the second transition state in the aqueous cleavage of the Ga-N bond of Ga(OH)2(H2O)-NHGa(OH)2(H2O) (a cluster model of GaN) by HBr (3 further explicit waters, etchant at 1 mol/L, its parts already together, a path on which the metal first binds the new group; at this point: Ga-N breaks) was studied in B3LYP-D4/C-PCM, where its Ga-N distance (bond to the leaving group) equals 2.937 Å and its magnitude of the imaginary frequency equals 96 cm-1. gaseous Ga(iPr-fmd) (iPr-fmd: N,N'-diisopropylformamidinato) was studied in PBE0-D3(BJ), where its Ga-N distance (centre to ligand) equals 2.153 Å, its intrinsic atomic orbital charge on the central Ga equals 0.30 e and its Bader charge on the central Ga equals 0.65 e. Within ωB97X-D3(BJ), gaseous Ga(NH2)2 (name: diamidogallium) is found to have a Ga-N distance (center to ligand) of 1.848 Å and a N-Ga-N angle of 115 degrees. Within PBE0-D3(BJ), gaseous Ga(NMe2)(OiPr)2 is found to have a Ga-N distance (centre to ligand) of 1.799 Å, a Ga-O distance (centre to ligand) of 1.772 Å, an intrinsic atomic orbital charge on the central Ga of 1.10 e and a Bader charge on the central Ga of 1.79 e. Within B3LYP-D4/C-PCM, the second transition state in the aqueous cleavage of the Ga-N bond of [Ga(OH)3-NH2]⁻ (a cluster model of GaN in an alkali) by HF with H3O⁺ (3 further explicit waters, etchant at 1 mol/L, its parts already together, a path on which the metal first binds the new group; at this point: Ga-N breaks) is found to have a Ga-N distance (bond to the leaving group) of 2.950 Å and a magnitude of the imaginary frequency of 144 cm-1. Within B3LYP-D4/C-PCM, Ga(OH)₂(H₂O)-NHGa(OH)₂(H₂O)(aq) (before any attack on the bond shown by the dash, its lowest tautomer has a proton moved) is found to have a Ga-N distance (bond to the leaving group) of 1.963 Å. Within B3LYP-D4/C-PCM, the first transition state in the aqueous cleavage of the Ga-N bond of Ga(OH)2(H2O)-NHGa(OH)2(H2O) (a cluster model of GaN) by oxalic acid (3 further explicit waters, etchant at 1 mol/L, a path on which the metal first binds the new group; at this point: Ga-O forms) (remark: the vibrations don't confirm a saddle) is found to have a Ga-N distance (bond to the leaving group) of 1.941 Å, a magnitude of the imaginary frequency of 29 cm-1, a Ga-O distance (forming bond) of 2.973 Å and an angle between the forming bond and the bond to the leaving group of 66 degrees. Within PBE0-D3(BJ), gaseous Ga(NMe2)3 is found to have a Ga-N distance (centre to ligand) of 1.815 Å, an intrinsic atomic orbital charge on the central Ga of 0.94 e and a Bader charge on the central Ga of 1.67 e. Within B3LYP-D4/C-PCM, the intermediate state in Ga-N bond cleavage by HBr(aq) in GaN modeled as the cluster Ga(OH)₂(H₂O)-NH₂ (3 further explicit waters, etchant at 1 mol/L, its parts already together, a path on which the metal first binds the new group; at this point: with the bond whole and a new group other than water on the metal) is found to have a Ga-N distance (bond to the leaving group) of 1.993 Å, a Ga-Br distance (new bond) of 2.369 Å and an angle between the new bond and the bond to the leaving group of 107 degrees. Within ωB97X-D3(BJ), gaseous Ga(NH2)⁺ (doublet, cation of: amidogallium) is found to have a Ga-N distance of 2.355 Å. the transition state in the aqueous cleavage of the Ga-N bond of [Ga(OH)3-NH2]⁻ (a cluster model of GaN in an alkali) by OH⁻ (3 further explicit waters, etchant at 1 mol/L, hydrolysis; at this point: Ga-N breaks) was studied in B3LYP-D4/C-PCM (remark: continuum solvation is poor at so high a charge), where its Ga-N distance (bond to the leaving group) equals 2.646 Å and its magnitude of the imaginary frequency equals 91 cm-1. Within B3LYP-D4/C-PCM, the transition state in the aqueous cleavage of the Ga-N bond of [Ga(OH)3-NH2]⁻ (a cluster model of GaN in an alkali) by acid hydrolysis with H3O⁺ (3 further explicit waters, etchant at 1 mol/L, hydrolysis; at this point: Ga-N breaks) is found to have a Ga-N distance (bond to the leaving group) of 3.018 Å and a magnitude of the imaginary frequency of 130 cm-1. the first transition state in the aqueous cleavage of the Ga-N bond of Ga(OH)2(H2O)-NHGa(OH)2(H2O) (a cluster model of GaN) by HF2⁻ with NH4⁺ (3 further explicit waters, etchant at 1 mol/L, its parts already together, a path on which the metal first binds the new group; at this point: Ga-F forms) was studied in B3LYP-D4/C-PCM, where its Ga-N distance (bond to the leaving group) equals 1.958 Å, its magnitude of the imaginary frequency equals 116 cm-1, its Ga-F distance (forming bond) equals 2.479 Å and its angle between the forming bond and the bond to the leaving group equals 80 degrees. the second transition state in the aqueous cleavage of the Ga-N bond of [Ga(OH)3-NH2]⁻ (a cluster model of GaN in an alkali) by HF2⁻ (3 further explicit waters, etchant at 1 mol/L, a path on which the metal first binds the new group; at this point: Ga-N breaks) was studied in B3LYP-D4/C-PCM (remark: continuum solvation is poor at so high a charge), where its Ga-N distance (bond to the leaving group) equals 2.929 Å and its magnitude of the imaginary frequency equals 130 cm-1. the first transition state in the aqueous cleavage of the Ga-N bond of [Ga(OH)3-NH2]⁻ (a cluster model of GaN in an alkali) by F⁻ (3 further explicit waters, etchant at 1 mol/L, a path on which the metal first binds the new group; at this point: Ga-F forms) was studied in B3LYP-D4/C-PCM (remark: continuum solvation is poor at so high a charge), where its Ga-N distance (bond to the leaving group) equals 1.991 Å, its magnitude of the imaginary frequency equals 89 cm-1, its Ga-F distance (forming bond) equals 2.615 Å and its angle between the forming bond and the bond to the leaving group equals 81 degrees. gaseous Ga(NEt2)⁺ (doublet, cation of: (diethylamido)gallium) was studied in ωB97X-D3(BJ), where its Ga-N distance equals 2.181 Å.